Computed values

Formula  Case  Theory  Remark  Trap depth Ec − Et (1+/0) [eV]  Trap depth Ec − Et (0/1−) [eV]  Trap level Et − Ev (1+/0) [eV]  Trap level Et − Ev (0/1−) [eV]
N on O's site in amorphous InGaZnO4 of low density (5.53 g/cm³)  at an O site originally bonded to Zn at 1.98 Å, In at 2.15 Å, In at 2.40 Å, In at 2.40 Å  HSE06  a learned potential made the glass; not checked against measurements, and a related check on crystals missed; a single hole may be bound too weakly; one site in one model  0.05  0.66  2.52  1.90